Computed values

Ti4AuC2As (P-6m2) by PET-OMat-S (machine-learned potential) (remark: without LO-TO splitting) → highest phonon wavenumber at q = 0 (without LO–TO splitting) 599 cm-1
ZrNbCu2Sn4 (Cm), at 8 GPa by PET-OMAD-S (machine-learned potential) → volume per atom 17.6 Å³ per atom
MgHf2N (R3m) by HSE06 (remark: doubtful: it includes the strain energy of another functional's geometry) → E_form -0.93 eV per atom
BaOsN3 (Pmc21), on the lattice of BaFeN3 by PBEsol → mean density of states in a window of roughly ±0.2 eV centred on E_F 0.333 states/eV per atom